Simulation summary

compound  symmetry  system  method  result
Ni5Ca  No. 191  in the GdNi5 lattice  DFT-PBEsol  average nearest-neighbor distance 2.462 Å; average of the 18 shortest interatomic distances from the Ca site 2.997 Å
anti-ReO3 copper nitride  -  +1.8% shear deformation between [001] and [110]  DFT (r2SCAN)  average nearest-neighbor distance 1.893 Å; minimum first-shell coordination distance d_min of N 1.893 Å; maximum first-shell N–neighbour separation r_max 1.893 Å
CaPd2SiP  I4mm  +1% uniaxial strain along [100], other dimensions held  DFT (r2SCAN)  average nearest-neighbor distance 2.501 Å; minimum first-shell coordination distance d_min of Si 2.242 Å; maximum first-shell Si–neighbour separation r_max 2.454 Å
h-Al2Ti  -  +2.25% shear deformation between [001] and [010]  DFT (r2SCAN)  average nearest-neighbor distance 2.714 Å; minimum first-shell coordination distance d_min of Ti 2.716 Å; maximum first-shell Ti–neighbour separation r_max 2.988 Å
Pd2Sc7Te2  No. 44  in the Sc7Ni2Te2 lattice  DFT-PBEsol  average nearest-neighbor distance 2.713 Å; average of the 7 shortest interatomic distances from the Pd site 2.702 Å
Cu2Yb  No. 227  in the YbPt2 lattice  DFT (r2SCAN)  average nearest-neighbor distance 2.832 Å; average of the 6 shortest interatomic distances from the Cu site 2.678 Å
4Hc-tantalum diselenide  No. 186  +2.25% shear deformation between [11-20] and [0001]  r²SCAN+D3(BJ)  average nearest-neighbor distance 2.591 Å; minimum first-shell coordination distance d_min of Se 2.589 Å; maximum first-shell Se–neighbour separation r_max 2.598 Å
Ga3Al2AsNP3  C2221  +1.5% biaxial strain in the (001) plane, other dimensions held  DFT (r2SCAN)  average nearest-neighbor distance 2.192 Å; minimum first-shell coordination distance d_min of As 2.466 Å; maximum first-shell As–neighbour separation r_max 2.488 Å